Simulation summary

When a surface Ni atom (bonded to 6 Al and 4 Ni, and to O of the adsorbate; 0.2 Å below the adsorbate-free surface's top heavy atom) beside reacted CO2 (split into O (on Al and Ni) and CO (on Ni)) on clean NiAl(110) (coverage 1.08 per nm²) is calculated with r²SCAN on r²SCAN+rVV10 geometries (remark: other products may be lower), the Bader charge on Ni in the ground state is -1.14 e and the q<sub>Bader</sub>(Ni) with the core hole (hole charge included) is -0.50 e.